Calculations on Cu5Au6 (space group Immm, #71) with DFT-LDA yield an enthalpy of formation of -0.01 eV per atom.
Calculations on La12CoNi23Rh36 (space group P-6m2) with r2SCAN meta-GGA yield an enthalpy of formation of -0.36 eV per atom.
With r2SCAN meta-GGA, we obtain for Ho6TlGa2 (space group Immm) an enthalpy of formation of -0.50 eV per atom.
With r2SCANh, we obtain for Ba8CuZn7As8F8 (space group I-4m2, #119) an enthalpy of formation of -2.13 eV per atom.